Calculated properties

an unsupported 6-cation-layer Hf0.5Zr0.5O2 (-111) slab cleaved from the monoclinic P21/c phase (Hf and Zr in alternate planes, with 2 H2O taken up on each face, doped with 2 Gd for Hf and 1 O vacancy per 44 Å² cell, dopants in the second cation layer at the face with the higher vacuum level before doping) was studied in LDA on r2SCAN+rVV10 geometries (remark: not checked against measurements), where its doping reaction energy (reactant: bixbyite Gd2O3, by-product: monoclinic HfO2) equals 0.324 eV per Gd. An O atom (bonded to 1 In, 2 Ga and 1 Zn; 2.81 Å from the defect) at interstitial H (charge -1; as H on metal; nearest metals In at 1.8 Å, Zn at 2.1 Å, Ga at 2.7 Å, Zn at 3.1 Å and Ga at 3.5 Å) in amorphous In-Ga-Zn oxide (In:Ga:Zn = 3:2:1) was studied in HSE06 on r2SCAN geometries (remark: such values missed their lab check; a learned potential made the glass; usually not the lowest form at this charge), where its NQCC C_Q for ¹⁷O equals -3.04 MHz. Within r2SCAN+rVV10, a germanium dangling bond back-bonded to three oxygen atoms near the interface of GeO2 with Ge(001) (3.7 Å into the amorphous GeO2 from interface 2, total charge 0, reaction: Ge-H + HCl → Ge-Cl + H2) (remark: one path at one site in one model; an end point may not be fully relaxed; not checked against measurements) is found to have a relative energy of the transition structure (zero: neutral passivated defect alone + gaseous HCl) of 1.92 eV, a final-state energy relative to the isolated neutral passivated site and gas-phase HCl of -0.09 eV and a reaction energy for infinitely separated reactants and products of -0.22 eV. Within HSE06 on r2SCAN geometries, Cu on In's site at the In core of the 90° Shockley partial in InP (F-43m) (Burgers vector 1/6⟨112⟩, line along ⟨110⟩, glide plane (111), core structure: glide set, with the double-period reconstruction, one defect per 16.7 Å of line) (remark: not checked against measurements) is found to have a lowest-formation-energy charge state in the dislocation core, EF − EV = 64% of Eg of 0.00 e, a lowest-formation-energy charge state in the bulk crystal, EF − EV = 64% of Eg of -2 e, a (+2/0) transition level above the bulk valence band maximum for the defect at the dislocation core of 0.85 eV, a (0/-1) transition level above the bulk valence band maximum for the defect in bulk material of 0.21 eV and a (-1/-2) transition level above the bulk valence band maximum for the defect in bulk material of 0.65 eV. the gas-phase dissociation CoCp(CO)(py)⁻ → Co(CO)(py) + Cp⁻ (py: pyridine) was studied in ωB97M-V//ωB97X-D3(BJ) (remark: not checked against measurements; spin-contaminated), where its energy of dissociation at 0 K equals 1.68 eV. Within HSE06, a vacancy–H defect pair (V_Ga–H_i) in zinc-blende GaP (F-43m, no. 216) (charge 0, spin 1, about C3v symmetry, nucleus: Ga with 4 P at 2.34 to 2.37 Å, 2.34 Å from the atom with the most spin, mean of 3 alike) (remark: the isotropic part lacks core polarization) is found to have a ⁶⁹Ga A-tensor eigenvalue of least magnitude of -23.5 MHz, an intermediate-magnitude principal value of the ⁶⁹Ga hyperfine tensor of -24.8 MHz and a ⁶⁹Ga principal hyperfine coupling constant (largest in magnitude) of -26.2 MHz. Within r2SCAN molecular dynamics, one impact of a neutral 25 eV Ar atom on Si(111):Cl (1 Cl on each outermost Si) (straight down the normal, aimed 1.72 Å off the Cl atom sitting 2.1 Å above the top and 1.72 Å off the Si atom at the top, slab at 0 K, depth measured downward from the host's highest atom, negative above) (remark: one trajectory, not a mean) is found to have an E_kin of the slab at 40.6 fs of 6.03 eV, an E_kin of the slab at 49.3 fs of 7.26 eV, an E_kin of the slab at 53.8 fs of 9.23 eV, an E_kin of the slab at 77.1 fs of 10.22 eV, an E_kin of the slab at 120.6 fs of 5.49 eV and an E_kin of the slab at 174.6 fs of 7.23 eV. Within r²SCAN, a Ga atom (bonded to 4 O; 2.75 Å from the defect) at interstitial H (charge +1; as a hydroxyl; nearest metals Ga at 2.5 Å, Ga at 2.6 Å, Ga at 2.7 Å, Zn at 2.9 Å and Ga at 2.9 Å) in a-GaZnO (Ga:Zn = 2:1) (remark: not checked against measurements; a learned potential made the glass; includes a lasting rearrangement of the glass; without the cell's charged background, about 0.2 eV higher per unit of positive charge; with the core hole its sign may differ) is found to have an initial-state gallium 1s core-electron binding energy minus its mean value in the film without defects of -0.06 eV and a Ga 1s BE shift (initial state only, same atom, defective minus pristine) of 0.13 eV. an unsupported (001) nanosheet comprising 6 cationic layers of antipolar Pbca-ZrO2 (indexed using lattice constants 10.1 × 5.3 × 5.1 Å, uncoated, 1 V_O and 2 Zr-site La per lateral cell of 53 Å², dopants confined to the outermost cation plane) was studied in one-shot HSE06 on r2SCAN+rVV10 orbitals and geometries (remark: not checked against measurements), where its ΔE_sol(La) (hex. La2O3 in, monoclinic ZrO2 out) equals -0.786 eV per La. Within r2SCAN ΔSCF on r2SCAN+rVV10 geometries, a surface Al atom (bonded to 3 N, and to C of the adsorbate; 1.8 Å below the adsorbate-free surface's top heavy atom) beside reacted GaMe3 (split into C2H6Ga (on Al and F) and CH3 (on Al)) on AlN(0001) with 3/4 ML of F (1 ML = one per top-layer Al atom) (at a coverage of 1.00/nm²) (remark: its lab check passed, but had no case like this; the slab has an unscreened polarization field; the slab's own field lowers the top's lines by roughly 0.55 eV against the substrate's; its calibration, in a metal, may not carry over; other products may be lower) is found to have an Al 2p3/2 BE (vs. E_vac of the adsorbate-free surface, one-point calibration to experiment) of 80.51 eV. An Al atom (bonded to 5 O at 1.71 to 2.08 Å; 3.2 Å from the defect's centre; 0.8 Å into the amorphous Al2O3 from the interface) at an O vacancy (charge +2; 0.1 Å into the amorphous Al2O3 from the interface) in a stack of a-HfO2-coated a-Al2O3 was studied in PBEsol ΔSCF on HSE06 geometries (remark: atoms' shifts narrowly missed their lab check; one small model of the interface; includes a wider rearrangement of the stack; atoms move off their sites; a lower structure may be missing; the frozen core made Al's shifts 12% off in test molecules), where its Al 2p binding energy shift relative to the average inside the defect-free amorphous Al2O3 equals -0.19 eV, its aluminum 2p chemical shift excluding final-state screening, referred to the average photoemission line inside the amorphous Al2O3 film without the defect equals 0.02 eV and its final-state contribution to the Al 2p core-level shift relative to the mean line inside defect-free amorphous Al2O3 equals -0.21 eV. Within HSE06, indium substituting for hafnium near the interface of amorphous HfO2 on amorphous InGaZnO4 (1.5 Å from interface 1 in a-HfO2, coordinated by 6 O) (remark: one site in one model; a metastable level; includes a wider rearrangement of the stack; involves a charge at which the stack's own anions bond to each other; not converged with the cell's size; this method missed its lab check; includes rebonding) is found to have a ΔQ = (Σ mi ΔR_i²)^½ between charge states +1 and 0 of 38.8 amu^½ Å. An O atom (bonded to 1 Ga and 2 Zn; 2.67 Å from the defect) at an O vacancy (charge +2; the missing O was bonded to 4 Zn; nearest metals Zn at 2.3 Å, Zn at 2.4 Å, Zn at 2.4 Å, Zn at 3.3 Å and Zn at 3.4 Å) in am-InGaZnO4 was studied in HSE06 on r2SCAN geometries (remark: such values missed their lab check; a learned potential made the glass), where its NQCC C_Q for ¹⁷O equals 5.54 MHz. A Ti–O defect pair (Ti_Si–O_i) in 4H-SiC (4H polytype, charge -1, spin 1/2, on the quasi-cubic site of Si, about Cs symmetry, nucleus: Ti with 1 O at 1.95 Å and 4 C at 2.03 to 2.08 Å, part of the defect and with the most spin) was studied in PBEsol on HSE06 geometries (remark: transition-metal guests' couplings missed their lab check; this charge is never the stable one; sensitive to the k-mesh; much of the isotropic part may be the PAW potential's error; rough, as it's sensitive to the k-mesh; the orbital term is left out, and may be large), where its A_iso(⁴⁷Ti) equals 0.94 MHz. Within RPBE, diffusion of the pair of substitutional Sn and a vacancy on Si sites in bulk tetragonal MoSi2 (remark: the same calculation in r2SCAN missed its lab check) is found to have an energy barrier for migration of 0.80 eV. Within DD-r2SCAN, O-site P in rutile SnO2 (spin magnetic moments of 1 and 0 μB in charge states +4 and +3, respectively) (remark: it has rearranged away from the named sites; one charge is never the lowest (negative U); the same atoms are lower as another defect; an unsure charge correction) is found to have a ΔQ in the one-dimensional configuration coordinate diagram (+4/+3) of 1.87 amu^½ Å and a maximum ionic displacement between the +4 and +3 charge states of 0.11 Å. Within ωB97M-V/SMD//B3LYP-D4, the aqueous cleavage of the Si-O bond of Si(OH)3-OPO(OH)2 (a cluster model of phosphosilicate glass) by HO2⁻ (keeping its O-O bond) (3 additional explicit water molecules, 1 M etchant, associative mechanism) (remark: this method missed its lab check) is found to have a ΔE_elec of the reactant complex vs. separated reactants of -166.1 kJ/mol, a ΔE_elec of TS1 (Si–O formation, 2 H transfers) vs. separated reactants of -102.1 kJ/mol, an E_elec rel. to isolated reactants (INT, adduct) of -130.0 kJ/mol, a second-step (Si–O bond scission) transition-state electronic energy relative to the reactants at infinite separation of -114.5 kJ/mol and an electronic energy of the product complex relative to the isolated reactants of -147.0 kJ/mol. K impurity in Al1 Rh1 (Pm-3m, no. 221) (element-rich limits at μi = μi(pure element) or where a vacancy formation energy reaches zero, other compounds neglected) was studied in optB86b-vdW on r2SCAN geometries (remark: the same calculation in r2SCAN missed its lab check; may not be converged with the cell's size; this route is in doubt), where its equilibrium activation energy Q for diffusion via Rh vacancies in the Rh-rich limit, measured from its lowest-energy site equals 8.04 eV and its equilibrium Ea for Rh-vacancy-assisted diffusion from the ground-state site, Al-rich equals 2.91 eV. Within RPBE ΔSCF on r2SCAN+rVV10 geometries, a surface Cu atom (bonded to 9 Cu, and to N of the adsorbate; 0.2 Å above the adsorbate-free surface's top heavy atom) beside intact adsorbed SiH2(NHtBu)2 on adsorbate-free Cu(111) (at a coverage of 0.67/nm²) (remark: its lab check passed, but had no case like this) is found to have a Cu 2p3/2 binding energy (referenced to the Fermi level, calibrated to one measured line) of 932.59 eV and a ΔBE(Cu 2p3/2) vs. the substrate peak of -0.23 eV. Within DD-r2SCAN + one-dimensional multiphonon theory with HSE06 coupling, a missing Be atom in bromellite (BeO) (spin magnetic moments of 1 and 0 μB in charge states -1 and -2, respectively) (remark: from an extrapolated curve; other routes probably dominate; such values missed their lab check badly, and real capture can be far faster) is found to have a σp (direct multiphonon, 300 K, q = -2) of 2.9e-19 cm². Within DD-r2SCAN, an O–O defect pair (O_i–O_i) in beta-Si3N4 (total magnetization (μB): 0 for q = 0, 1 for q = -1, metastable minimum for q = -1) (remark: a lower electronic state was found; other motions may carry the capture; such barriers missed their lab check, and real ones can be far lower) is found to have a Marcus-theory energy barrier to electron capture, initial charge 0 of 1.61 eV. a bilayer of α-In2Se3-type In2Te3 (fourfold side down) in AbBcA CaAbC stacking (sites lettered from the bottom, anions in capitals) was studied in LDA (remark: not checked against measurements; rough, as the gap is nearly or fully closed; a layer's own planes slip at some shifts, so it may keep its form only by symmetry), where its E_VBM − E_vac (top side) equals -5.624 eV and its energy of the conduction band bottom with the top-side vacuum level set to zero equals -5.599 eV. Within r²SCAN, Sr-Ge codoped zincblende GaN with 16.7% and 16.7% of the cations replaced, respectively (zero stress, one Ga32Sr8Ge8N48 special quasirandom structure (SQS)) (remark: the same calculation in HSE06 missed its lab check) is found to have a calculated Eg (counting any defect levels) of 0.82 eV. the exchange reaction WO2Cl2(g) + AlH(CH3)2(g) → WH(O)2Cl(g) + Al(CH3)2Cl(g) was studied in ωB97X-D3(BJ), where its r_W–H (new bond in product 1) equals 1.72 Å, its first-product Mayer bond order for the newly created W–H bond equals 0.97, its Hirshfeld atomic charge of tungsten in product 1 equals 0.77 e, its length of the new aluminum–chlorine bond in the second reaction product equals 2.11 Å, its Mayer bond order (MBO) of the newly formed Al–Cl bond in the second product equals 1.14 and its Hirshfeld charge on Al in the second product equals 0.58 e. an As dangling bond (backed by two Ga and one As) with added OH near the interface of Al2O3 on As-terminated GaAs(001) (in GaAs, 1.2 Å from the lower As-terminated GaAs(001)/Al2O3 interface (no. 2)) was studied in HSE06 (remark: one site in one model; the site was built around H, so may be tight; a lower structure may be missing; the passivant doesn't stay bonded at the defect; the defect moves or rebonds away from this site; its depth differs with its charge; not checked against measurements), where its binding energy (positive if bound) relative to a free OH radical, Fermi level at mid-gap of GaAs equals 3.81 eV and its Eb (positive = bound) vs. free OH radical, EF = E_CBM of GaAs equals 4.43 eV. F-43m InSb containing 4.5×10²⁰ cm⁻³ of Sn_Sb defects (3.12% of Sb sites) (ordered doping with neutral centers, lattice parameters constrained to undoped r2SCAN+rVV10 values, excluding spin-orbit coupling) was studied in HSE06 on r2SCAN geometries (remark: this method missed its lab check), where its calculated energy gap change due to doping, between the band edges of host character equals -0.039 eV. A N–Y defect pair (N_O–Y_Al) in alpha-Al2O3 (R-3c, no. 167) (charge 0, spin 1/2, about C1 symmetry, nucleus: N with 3 Al at 1.88 to 1.99 Å and 1 Y at 2.31 Å, part of the defect and with the most spin) was studied in r2SCAN on HSE06 geometries (remark: in a test radical the isotropic part was over 25% off the all-electron value), where its isotropic part of the nitrogen-14 hyperfine tensor equals 45.6 MHz and its ¹⁴N anisotropic hyperfine constant b (A∥ = a + 2b) equals 38.6 MHz. Within HSE06 ΔSCF on r2SCAN+rVV10 geometries, an N atom (in a molecule with no bond to the surface; bonded to N and C) of intact adsorbed benzotriazole on α-cristobalite SiO2(101) with 2.4 OSiMe3 and 2.4 OH per nm² (coverage 0.61 per nm²) (remark: its lab check passed, but had no case like this; one of several forms of this termination) is found to have a N 1s BE (vs. E_vac of the adsorbate-free surface, one-point calibration to experiment) of 404.64 eV. the reaction CH2CCN* → CH2CC* + N* on Al/Cu-terminated θ-CuAl2(101) was studied in RPBE//rev-vdW-DF2 (remark: not checked against measurements; the surface itself rearranges), where its reaction energy E_rxn, non-interacting separate adsorbates equals -0.27 eV. Vacancy-assisted Ge migration in Al1 C1 Ta2 (P63/mmc, no. 194) (Al-site substitutional–vacancy pair, vacancy also on the Al site) was studied in optB86b-vdW on r2SCAN geometries (remark: not checked against measurements; activation energies built on it missed their lab check), where its migration barrier within the (001) plane equals 0.70 eV and its energy of the highest solute–vacancy exchange transition state above the lowest-energy solute–vacancy pair equals 0.45 eV. gaseous Nb(OEt) (name: ethoxoniobium) was studied in binary-encounter-Bethe (BEB) theory on G0W0 levels//ωB97X-D3(BJ) (remark: not checked against measurements), where its total electron-impact ionization cross section Q_ion(50 eV) equals 14.7 Å², its total electron-impact ionization cross section Q_ion(70 eV) equals 15.1 Å², its total electron-impact ionization cross section Q_ion(100 eV) equals 14.4 Å², its total electron-impact ionization cross section Q_ion(200 eV) equals 11.3 Å², its total electron-impact ionization cross section Q_ion(500 eV) equals 6.59 Å² and its total electron-impact ionization cross section Q_ion(1000 eV) equals 3.98 Å². A Fe–Li defect pair (Fe_Ga–Li_i) in monoclinic Ga2O3 (most stable configuration of each charge state) was studied in HSE06 (remark: the pair may not be bound; the supercell may bias an open shell's anisotropy; not checked against measurements), where its gradient of formation energy against tensile biaxial strain, (001) plane, charge +2, p-type limit (EF at VBM) equals -126 meV/% and its first derivative of the defect formation energy with respect to tensile strain, [100] uniaxial stress, q = +2, Fermi level pinned at the top of the valence band equals -61 meV/%.